{"formula": "ZnBeSe2", "sg": "I-42d", "xc": "r2SCAN", "electron effective mass m* [m_e]": 0.24}
{"formula": "β-CuSCN", "sg": "P6_3mc", "xc": "r2SCAN, without spin-orbit coupling, over all directions", "electron effective mass m* [m_e]": 0.86}
{"formula": "Ba3In2O5Cl2", "sg": "I4/mmm", "xc": "HSE06 with spin-orbit coupling where it matters, over all directions", "electron effective mass m* [m_e]": 0.33}
{"formula": "Nd3GaO6", "sg": "Cmc2_1", "xc": "HSE06 with spin-orbit coupling where it matters, over all directions", "remark": "without spin-orbit coupling", "electron effective mass m* [m_e]": 0.48}
{"formula": "normal spinel MgAl2O4", "xc": "r2SCAN+rVV10", "electron effective mass m* [m_e]": 0.40}
{"formula": "Li2CN2", "sg": "I4/mmm", "xc": "r2SCAN+rVV10, without spin-orbit coupling, over all directions", "electron effective mass m* [m_e]": 0.73}
{"formula": "cubic SrSnO3", "sg": "Pm-3m", "xc": "HSE06 with spin-orbit coupling where it matters, over all directions", "electron effective mass m* [m_e]": 0.24}
{"formula": "CuAlTeS", "sg": "I212121", "xc": "r2SCAN+rVV10", "electron effective mass m* [m_e]": 0.27}
{"formula": "Sr3Zr2O7", "sg": "Ccce", "xc": "HSE06 with spin-orbit coupling where it matters, over all directions", "electron effective mass m* [m_e]": 0.93}
{"formula": "Bi3TaO7", "sg": "C222_1", "xc": "HSE06 with spin-orbit coupling where it matters, over all directions", "electron effective mass m* [m_e]": 1.69}
{"formula": "half-Heusler ScPtSb", "sg": "F-43m", "xc": "r2SCAN+rVV10", "electron effective mass m* [m_e]": 1.06}
{"formula": "Be2GeSiN4", "sg": "Pmn2_1", "xc": "HSE06 with spin-orbit coupling where it matters, over all directions", "electron effective mass m* [m_e]": 0.40}